Calculated properties

r²SCAN gives SrEuCl2F2 (P4mm) an abs(CQ) for Eu of 22.5 MHz, a max. NQR freq. (Eu) of 6.74 MHz, an electric field gradient Vzz at F of -0.54 ×10²¹ V/m² and a (Vxx − Vyy)/Vzz at the F site of 0.35. r²SCAN gives Pd6Cu2Ga (Fmmm, #69) an abs(CQ) for Ga of 6.10 MHz and a max. NQR freq. (Ga) of 3.10 MHz.